Simulation summary

* ZnO2 (space group Pa-3): BLYP median energy of optical excitations 9.101 eV
* hexagonal ZrNbGa4 (space group #191): hybrid DFT (HSE06) D(E) averaged from about 0.2 eV below to about 0.2 eV above EF 0.780 states/eV per atom